DFT results

## monoclinic La2C2S (C2/c)
r²SCAN results
hyperbolic spectral bandwidth Δ(ħω): 0.74 eV
interband ε2 averaged over 800–2500 nm: 13

## orthorhombic Sc3PS2 (Immm)
r²SCAN results
⟨V_Bader⟩(Sc): 10.6 Å³
⟨V_Bader⟩(P): 26.6 Å³
⟨V_Bader⟩(S): 25.0 Å³

## monoclinic Ti2RhGe2 (C2/m)
r²SCAN results
electric field gradient Vzz at Rh: 2.35 ×10²¹ V/m²
EFG asymmetry (Rh): 0.90

## ZrCuInGa (Pmmm)
r²SCAN results
remark: metallic, and in good metals electrons carry most of the heat
bulk modulus divided by modulus of rigidity: 1.73
longitudinal sound velocity: 4.96 km s⁻¹
sound velocity vT (shear mode): 2.84 km s⁻¹
average sound speed v_avg: 3.15 km s⁻¹
characteristic Debye temperature Θ: 360 K
minimum phonon thermal conductivity: 0.87 W/(m K)

## hexagonal TiMo2GaC2 (P63/mmc)
r²SCAN results
Ti 3d orbital occupancy per atom: 2.8
mean energy of the filled titanium 3d states measured from the Fermi level: -3.86 eV
Mo 4d orbital occupancy per atom: 5.1
mean energy of the filled molybdenum 4d states measured from the Fermi level: -3.42 eV
Ga 4s orbital occupancy per atom: 1.1
mean energy of the filled gallium 4s states measured from the Fermi level: -6.99 eV

## Cu3MgMn4O12 (Im-3)
r2SCAN+U results
average QTAIM charge of Cu: 1.23 e
average QTAIM charge of Mg: 1.80 e
average QTAIM charge of Mn: 2.03 e
average QTAIM charge of O: -1.13 e

## cubic BaNbS3 (Pm-3m)
r²SCAN results
⟨V_Bader⟩(Ba): 26.3 Å³
⟨V_Bader⟩(Nb): 12.2 Å³
⟨V_Bader⟩(S): 25.9 Å³

## LaSn2 (Cmcm)
r²SCAN results
E_form: -0.7 eV per atom

## triclinic AgHg3Cl8 (P-1)
r2SCAN+rVV10 shifted to the HSE06 gap results
n(589 nm) nearly ⊥ ab: 1.98
refractive index for 589 nm light polarised at an angle of 28° to the a-axis: 2.18
refractive index at 589 nm in a direction 34° from the b axis: 2.35

## tetragonal Ti4Ga2AlGe5 (I-4m2)
r²SCAN results
resistivity × MFP, worst axis: 119 ×10⁻¹⁶ Ω m²

## tetragonal La2Rh4InGa3 (P-4m2)
r²SCAN results
stiffness coefficient c11: 164 GPa
stiffness coefficient c12: 92.5 GPa
stiffness coefficient c13: 101 GPa
stiffness coefficient c33: 174 GPa
stiffness coefficient c44: 23.6 GPa
stiffness coefficient c66: 35.6 GPa

## rhombohedral Rb4Sc3UTe8 (R-3m)
r2SCAN+rVV10 results
VB effective density of states at 300 K: 6.4e+19 cm^-3
E(VB) − E(VB−1) in the spin channel of the valence-band maximum: 0.02 eV
energy offset to the valence-band maximum of the other spin channel: 1.14 eV

## Rh3Pd2Pt3 (C2/m)
r²SCAN results
resistivity × MFP, worst axis: 7.06 ×10⁻¹⁶ Ω m²
spin polarization of the current: -2 %

## La3Y2Se6 (R-3m)
r2SCAN+rVV10 results
Fermi-level DOS projected onto La 5d orbitals (per eV per La atom): 0.96
Fermi-level DOS projected onto La 4f orbitals (per eV per La atom): 0.21
Fermi-level DOS projected onto Y 4d orbitals (per eV per Y atom): 0.096
Fermi-level DOS projected onto Se 4p orbitals (per eV per Se atom): 0.066

## trigonal AlIr2O6 (P321)
r²SCAN results
Al 3p orbital occupancy per atom: 0.6
mean energy of the filled aluminum 3p states measured from the Fermi level: -6.06 eV
Ir 5d orbital occupancy per atom: 6.6
mean energy of the filled iridium 5d states measured from the Fermi level: -3.78 eV
O 2p orbital occupancy per atom: 4.9
mean energy of the filled oxygen 2p states measured from the Fermi level: -4.79 eV

## ZrCd (P4/nmm)
r²SCAN results
position of the reflectivity dip: 410 nm
dip reflectivity R_dip: 50 %

## orthorhombic YBi5 (Cmmm)
r2SCAN+rVV10 results
E_form: -0.2 eV per atom

## orthorhombic Pt7InB2 (C222)
r²SCAN results
DOS at the Fermi level (SOC included): 0.41 per eV per atom

## RbBaMoF6 (P-31c)
HSE results
largest magnitude of the magnetisation integrated over one Mo-centred atomic sphere: 1.75 μB

## triclinic Rb2Ga2O(PO4)2 (P-1)
HSE results
theoretical band gap: 6.0 eV

## cubic YCuAgAl (F-43m)
r²SCAN results
absorption cross section per unit volume of a small sphere in water from 400 to 700 nm: 18 μm²/μm³
absorption cross section per unit volume of a small sphere in water from 700 to 1350 nm: 6.6 μm²/μm³

## rhombohedral Ni2ScTaO6 (R3)
HSE results
theoretical band gap: 4.7 eV

## tetragonal La2Ni4Sn3Ge (P-4m2)
r²SCAN results
Sn 5s orbital occupancy per atom: 1.4
mean energy of the filled tin 5s states measured from the Fermi level: -7.71 eV
Sn 5p orbital occupancy per atom: 2.9
mean energy of the filled tin 5p states measured from the Fermi level: -2.81 eV
Ge 4s orbital occupancy per atom: 1.5
mean energy of the filled germanium 4s states measured from the Fermi level: -8.65 eV

## tetragonal La2PdZn3Ge4 (P-4m2)
r²SCAN results
magnitude of e²qQ/h at the Pd site: 38.2 MHz
highest Pd NQR frequency: 11.5 MHz